{"compound": "TiSi2", "space_group": "P3212", "system": "Li substituting for Si, 1 in 18", "method": "DFT-HSE06", "substitution energy [eV]": 1.8}
{"compound": "CaMgNbN3", "space_group": "C2", "method": "SevenNet-0 (machine-learned potential)", "highest zone-centre vibration of the computed cell [cm⁻¹]": 759.1}
{"compound": "BaSr2O3(100) surface", "space_group": "Immm", "system": "9.2 Å film", "method": "DFT-HSE06", "mean distance to the nearest neighbour [Å]": 2.471, "distance between the film's outermost nuclei [Å]": 7.487, "shortest distance between two atoms [Å]": 2.376}
{"compound": "SrMgCu10", "space_group": "Pmmm", "system": "neutral Cu interstitial, 24-atom cell", "method": "DFT-HSE06", "density of states within about 0.4 eV of the Fermi level [states/eV per atom]": 0.271}
{"compound": "dehydroxylated pyrophyllite (Al2Si4O11)", "method": "HSE06+D3", "calculated band gap [eV]": 6.1}
{"compound": "thortveitite-type indium disilicate", "system": "W_{Si} defect, 16.7% W", "method": "DFT-PBEsol", "remark": "doubtful: the moment doesn't fit the electron count, so bands are partly filled on this k-mesh", "calculated widest gap near the Fermi level [eV]": 2.572, "calculated gap between filled and empty levels [eV]": 0.000}
{"compound": "Ta2W4Ga7B", "space_group": "C2", "method": "DFT-r2SCAN", "remark": "doubtful: the cell and its end members may not have kept one structure", "energy of mixing from TaW2B4 and TaW2Ga4 in the Immm structure [meV/atom]": 196.1}
{"compound": "Nb3Se4", "space_group": "P63/m", "method": "GFN1-xTB (tight binding)", "density of states within about 0.4 eV of the Fermi level [states/eV per atom]": 0.958}
{"compound": "NiPdAu4Sn8", "space_group": "C2/m", "method": "MACE-MPA-0 (machine-learned potential)", "formation energy [eV per atom]": -0.2}
{"compound": "HfTiS2Se2", "space_group": "Pm", "system": "2D form, 1 layer", "method": "r2SCAN+D3(BJ)", "formation energy [eV per atom]": -1.5}
{"compound": "TaNbSi3C5", "space_group": "P3m1", "system": "Ta_{i}^{0} defect, 40-atom cell", "method": "DFT-r2SCAN", "density of states within about 0.4 eV of the Fermi level [states/eV per atom]": 0.294}
{"compound": "Ir3Ga2Al", "space_group": "P4/mmm", "system": "In_{Ga} defect, 1 in 8", "method": "BEEF-vdW", "substitution energy [eV]": 1.0}
{"compound": "Hf4Sb2AsP", "space_group": "P-3m1", "system": "As_{Sb}^{0} defect, 32-atom cell, from the pure elements", "method": "DFT-r2SCAN", "formation energy [eV]": -0.8}
{"compound": "PdAg2F5", "space_group": "P-1", "system": "V_{Pd}^{0} defect, 32-atom cell, from the pure elements", "method": "DFT-r2SCAN", "remark": "doubtful", "formation energy [eV]": 2.5}
{"compound": "vanadium disilicide", "space_group": "I4/mmm", "system": "Pb_{Si} defect, 1 in 18", "method": "DFT-PBEsol", "density of states within about 0.4 eV of the Fermi level [states/eV per atom]": 0.447}
{"compound": "V2Ru3Ir3", "space_group": "P-6m2", "system": "Au substituting for Ir, 1 in 9", "method": "DFT-PBEsol", "substitution energy [eV]": 1.1}